DFT results

Formula & Symmetry & System & Functional & Remark & DOS within ~0.4 eV of EF [states/eV per atom] \\
\hline
pyrite-type CuS2 & - & Br(S), 1 out of 16 & PW91 & - & 0.477 \\
AgCu5Sn2 & Pmm2 & neutral Sn vacancy (site 1 of 2), 32-atom cell & GGA-PBEsol & - & 0.283 \\
yttrium titanium aluminum nitride (YTi2AlN4) & P-42m & - & GGA-PBE & - & 0.494 \\
Sb2AsS2 & C2/m & - & r²SCAN & doubtful: the average over energy may be far from the value at the Fermi level itself, and can even change the other way & 0.014 \\
RuIrO4 & Cmmm & neutral Ir vacancy, under -1.5% of biaxial strain in the (100) plane ({110} on the underlying tetragonal axes), 24-atom cell & GGA-PBEsol & - & 0.546 \\
W-Re compound W4Re3 & I4mm & Ta(W) (site 2 of 4), dopant: Ta, 25% & GGA-PBEsol & - & 0.750 \\
ruthenium silicide (Ru2Si) & Pnma & neutral Ru(Si), 24-atom simulation cell & GGA-PBE & - & 0.737 \\
zinc tin arsenide (ZnSnAs2) & R3m & neutral Zn(As) (next to 1 Sn and 3 Zn), 28-atom simulation cell & GGA-PBEsol & - & 0.211 \\